Computed values

Within DFT-PBEsol, pyrochlore Bi2Sn2O7 (Fd-3m) (+4.5% biaxial strain in the (001) plane, other dimensions held) is found to have a calculated smallest direct gap of 2.454 eV.
Pb3SnTi2O9 (Cm) (+0.5% uniaxial strain along [010]) was studied in PBE0 (remark: doubtful: the cell may not be fully relaxed), where its calculated smallest direct gap equals 4.609 eV.
Within GW (G0W0@LDA), zincblende aluminum arsenide (-3% biaxial strain in the (001) plane, other dimensions held) is found to have a calculated smallest direct gap of 3.055 eV. Experiment gives unstrained AlAs (zincblende, F-43m) a smallest direct gap of 2.95 eV (300 K).
Mg2ZnO3 (P-6m2) (+1.2% uniaxial strain along [1-100]) was studied in GLLB-SC, where its calculated smallest direct gap equals 4.370 eV.
beta-silicon nitride (P6_3/m) (-0.75% biaxial strain in the (10-10) plane) was studied in HSE06@PBE, where its calculated smallest direct gap equals 6.138 eV. When unstrained Si3N4 (γ, spinel, Fd-3m) is measured, the band gap is 5.05 eV.
CsAuBr2Cl (Cm) (at 1 GPa) was studied in HSE06@PBE (remark: doubtful: the step to a band edge, which was taken from another method's bands, may not hold here), where its calculated smallest direct gap equals 0.420 eV.
Within HSE06@PBE, K3SbCl6 (Fm-3m) is found to have a calculated smallest direct gap of 4.222 eV.
Within HSE06@PBE, rhombohedral GaLaO3 (R-3c) (-1.2% biaxial strain in the (0001) plane) is found to have a calculated smallest direct gap of 5.285 eV. In the lab, unstrained GaLaO3 (orthorhombic perovskite, Pnma) shows a band gap of 4.4 eV.